When Y2ZrIr3 in P63/mmc is calculated with PET-OMat-S (machine-learned potential), the Hill shear modulus is 56.20 GPa, the VRH-averaged elastic modulus E is 150.2 GPa, the C11 is 255.0 GPa, the C12 is 86.17 GPa, the C13 is 104.8 GPa and the C33 is 277.2 GPa.
When ordered PbZr0.75Ti0.25O3 in Cm is calculated with MACE-MPA-0 (machine-learned potential), the Hill shear modulus is 39.63 GPa, the VRH-averaged elastic modulus E is 106.1 GPa and the isotropic Poisson ratio (VRH) is 0.339.
When AlIn5Sb6 in P31m is calculated with PBEsol, the Hill shear modulus is 21.04 GPa, the VRH-averaged elastic modulus E is 54.35 GPa, the maximum zone-centre vibrational frequency of the computational cell is 292.8 cm⁻¹, the mixing enthalpy with respect to P63mc InSb and P63mc AlSb is 1.841 meV atom⁻¹, the isotropic Poisson ratio (VRH) is 0.292 and the Vickers hardness HV from an empirical formula is 3.177 GPa.
We ran SevenNet-0 (machine-learned potential) on Sc6Ru5Ge in Immm and found that its Hill shear modulus is 37.24 GPa, its VRH-averaged elastic modulus E is 102.6 GPa, its isotropic Poisson ratio (VRH) is 0.378, its speed of sound (longitudinal, polycrystalline) is 5.199 km s⁻¹, its vt (polycrystal) is 2.306 km s⁻¹ and its θD^el is 302.8 K.
We ran EAM (force field) on Fe2Co4NiPd3 in P1 and found that its Hill shear modulus is 49.72 GPa, its VRH-averaged elastic modulus E is 135.8 GPa, its maximum zone-centre vibrational frequency of the computational cell is 270.1 cm⁻¹, its mixing enthalpy with respect to C2/m FeCo2Ni2 and C2/m FeCo2Pd2 is 11.68 meV atom⁻¹, its isotropic Poisson ratio (VRH) is 0.365 and its speed of sound (longitudinal, polycrystalline) is 4.924 km s⁻¹.
When Na2LiTeF in P4/mmm is calculated with WC, the Hill shear modulus is 23.62 GPa, the VRH-averaged elastic modulus E is 57.93 GPa, the isotropic Poisson ratio (VRH) is 0.226, the speed of sound (longitudinal, polycrystalline) is 4.347 km s⁻¹, the vt (polycrystal) is 2.586 km s⁻¹ and the θD^el is 320.8 K.
We ran MACE-MPA-0 (machine-learned potential) on LaCu2Si2 in Fmmm and found that its Hill shear modulus is 63.55 GPa, its VRH-averaged elastic modulus E is 157.1 GPa, its C11 is 182.0 GPa, its C12 is 35.83 GPa, its C13 is 71.48 GPa and its C33 is 175.7 GPa.
We ran HSE06 on YMn3Ga4O12 in Im-3 (remark: not the ground state) and found that its Hill shear modulus is 110.7 GPa, its VRH-averaged elastic modulus E is 284.7 GPa, its C11 is 355.9 GPa, its C12 is 154.0 GPa, its C44 is 117.8 GPa and its highest spin magnetic moment among all atomic sites is 3.518 μ_B.